Computed values

At the RPBE ΔSCF on r²SCAN+rVV10 geometries level, a surface Co atom (bonded to 7 Si, and to Al of the adsorbate; 0.5 Å below the adsorbate-free surface's top heavy atom) beside reacted AlH3(NMe3) (split into C3H11AlN (on Co and Si) and H (on Co)) on uncovered (111) face of CoSi2 with a terminal silicon–cobalt–silicon trilayer (coverage 0.91 per nm²) (remark: its lab check passed, but had no case like this; other products may be lower) shows a Co 2p3/2 binding energy shift relative to the substrate peak of 0.09 eV. At the ωB97M-V//ωB97X-D3(BJ) level, gaseous Ga(EtCp)Me⁺ (cation of: (ethylcyclopentadienyl)(methyl)gallium) shows a ground-state spin multiplicity (2S + 1) of 1. At the PBEsol level, polar orthorhombic (Pca21) ZrO2 with N on 3.12% of the anion sites and compensating vacancies on 1.56% of the O sites ((111) film at 0% biaxial strain, Zr32O61N2 cell) (remark: not checked against measurements) shows an εr^S (static, mean) of 26.3, an out-of-plane static dielectric constant at fixed strain of 26.8, a one third of the trace of the optical dielectric tensor of 5.61, a low-frequency dielectric constant along [100], the long axis, at constant strain of 22.8, a κ along b (static, fixed strain) of 28.0 and a κ along the polar axis c (static, fixed strain) of 28.1. According to HSE06 on r²SCAN+rVV10 geometries, AlN (wurtzite), Zn content 16.7% and Ti content 16.7% of cation sites ((0001) film at 0% biaxial strain, one quasi-random Al32Zn8Ti8N48 cell) (remark: this method missed its lab check) has a theoretical band gap (counting any defect levels) of 2.49 eV.